DFT results

According to LDA, hexagonal Zr₃S (space group P6₃22, hexagonal) has a single-crystal elastic constant C44 of 42.58 GPa, a Poisson's ratio (Voigt–Reuss–Hill average) of 0.351, a v_L (polycrystal) of 5.440 km s⁻¹, a polycrystalline shear wave velocity of 2.607 km s⁻¹ and an elastic Debye temperature θ_D of 318.0 K.

According to LDA+SOC, orthorhombic TaV₂Si₆ (space group C222, orthorhombic) has an electronic DOS in a window of about ±0.2 eV centered on the Fermi energy of 0.484 states/eV per atom.

According to PBEsol, orthorhombic PbSnMgSe₃ (space group Imm2, orthorhombic) (remark: doubtful: the gap is so narrow that the bands may be inverted) has a direction-averaged hole mass m_h (harmonic mean) of 0.169 mₑ.

At the revTPSS level, monoclinic GaTeS (space group P2₁/c, monoclinic) (remark: doubtful) shows an electronic DOS in a window of about ±0.4 eV centered on the Fermi energy of 0.147 states/eV per atom.

At the PET-OMat-S (machine-learned potential) level, tetragonal Hf₂Ir₃CuSi₄ (space group P4̄m2, tetragonal) shows a lowest optical phonon frequency at Γ (imaginary shown as negative) of 54.60 cm-1.

When unstrained FeBO3 (R-3c) is measured, the ordered moment is 4.7 μB (for Fe, 77 K). At the r2SCAN+rVV10 level, calcite-type FeBO3 (space group R-3c) (-1% uniaxial strain along [0001]) shows a largest on-site spin moment of 4.107 μ_B.

According to PBEsol, rhombohedral V₄TiC₅ (space group R3̄m, rhombohedral) (+1% isotropic strain within the (0001) plane) has an electronic DOS in a window of about ±0.2 eV centered on the Fermi energy of 0.414 states/eV per atom, a ΔE vs. the undeformed cell of 3.633 meV atom⁻¹ and a direction-averaged in-plane stress σ_ip (positive for tension) of 6.322 GPa.

In the lab, unstrained ZnGeAs2 (I-42d) shows a band gap of 1.15 eV. At the PBEsol level, chalcopyrite zinc germanium arsenide (+3% isotropic strain within the (100) plane) shows a calculated bandgap of 0.00 eV.

At the r²SCAN level, rhombohedral RuGaH₆ (space group R3̄, rhombohedral) (remark: doubtful: two programs disagree under PBEsol) shows a mean bond length between the H site and its 2 nearest neighbours of 1.724 Å.

According to PET-OMat-S (machine-learned potential), tetragonal TmMn₂Sn₂ (space group I4/mmm, tetragonal) has an atomic volume of 20.5 Å3/atom.

According to LDA, trigonal Ti₅NbAl₂C₄ (space group P3m1, trigonal) has an electronic DOS in a window of about ±0.4 eV centered on the Fermi energy of 0.332 states/eV per atom.

At the HSE06 level, CuAu2Sn4 (space group R-3m) (remark: doubtful: it includes the strain energy of another functional's geometry) shows a formation energy of -0.06 eV/atom.

At the PBEsol level, tetragonal Ba₂Cu₄Sn₃Bi (space group P4̄m2, tetragonal) (-1% isotropic strain within the (100) plane) shows an atomic volume of 23.0 Å3/atom.

At the r2SCAN+rVV10 level, beta-krypton difluoride (under 8 GPa pressure) shows a direction-averaged hole mass m_h (harmonic mean) of 1.435 mₑ.

Experiment gives PdS (P42/m) a band gap of 1.6 eV. At the r2SCAN0 level, vysotskite (palladium sulfide) (space group P4₂/m, tetragonal) shows a calculated minimum direct band gap of 1.938 eV.

At the LDA level, Mg3MnO4 (space group Pmmm) (+0.8% biaxial strain in the (010) plane) shows a net magnetic moment μ of 0.00 μB/atom.

According to LDA, hexagonal Zr₄NiGaN₂ (space group P6̄m2, hexagonal) has an electronic DOS in a window of about ±0.2 eV centered on the Fermi energy of 0.697 states/eV per atom.

According to rVV10, monoclinic C₆H₄Se₄ (space group P2₁/c, monoclinic) has a formation energy of 0.30 eV/atom.

According to SOGGA, orthorhombic Hf₃AlN₂ (space group Immm, orthorhombic) has a calculated bandgap of 0.00 eV.

According to WC, Ca2NiGa3Al4 (space group P-4m2) has an atomic volume of 18.9 Å3/atom.

At the PBE0-1/3 level, monoclinic AgAuBr₄ (space group C2/m, monoclinic) shows a calculated minimum direct band gap of 2.647 eV and a median ħω of optical transitions of 5.069 eV.

At the MACE-MPA-0 (machine-learned potential) level, tetragonal MoRh₃Al₂ (space group P4/mmm, tetragonal) (+1.5% uniaxial deformation along [001]) shows an atomic volume of 14.0 Å3/atom.

According to r²SCAN, BaSr2O3 (space group C2/c) has a formation energy of -2.88 eV/atom.

At the r²SCAN level, hexagonal NbW₂AlC₂ (space group P6₃/mmc, hexagonal) shows an atomic volume of 12.7 Å3/atom.